DFT results

Al$_{4}$SiO$_{8}$ [C2/m] was studied in SevenNet-0 (machine-learned potential), where its ΔE$_{f}$ equals -2.95 eV/atom.
Within LDA, a 2D form of SnGeBiSb$_{3}$Se$_{8}$ is found to have a ΔE$_{f}$ of -0.21 eV/atom.